Calculated properties

ScInS3 (space group P21/m), sheet, 1 layer; r2SCAN+D3(BJ); formation energy from the elements: -1.46 eV per atom
Fe₃Pb₂Ge (space group #187); PET-OMat-S (machine-learned potential); transverse sound velocity vt of the polycrystalline aggregate: 1.905 km s⁻¹; Debye temperature derived from elastic moduli: 240.5 K
Ti₄ZnInN₂ (space group #187), V(In)⁰ center, 32-atom cell; r2SCAN; average outward relaxation of the first-neighbor shell around the defect: -0.011 Å; largest displacement of a host atom: 0.056 Å
lithium trititanate (Li₂Ti₃O₇) (space group #11), In(Ti) center (site 3 of 3), 1 in 12; PET-OMat-S (machine-learned potential); substitution energy E_sub: 5.87 eV